Computed values

Crystal & Symmetry & Case & Theory & Result \\
\hline
BiAsSe$_{2}$S & C2/m, no. 12 & - & SCAN0 & calculated bandgap energy 1.18 eV \\
Ta2NbP & - & (010) film, about 14 Å thick (on the ordered crystal's own axes), with Zr for the outermost Nb & HSE03 & average DOS within approximately ±0.2 eV of the Fermi level 0.562 states/eV per atom \\